DFT results

compound, space group, case, theory, mean density of states in a window of roughly ±0.2 eV centred on EF [states/eV per atom]
Rh3Ga, Pmmn, "(100) surface, 6.6 Å film", rev-vdW-DF2, 1.220
Ti₄AlSiN₂, "P6̄m2, #187", "(112̄0) slab, 5.9 Å film", DFT (r2SCAN), 0.543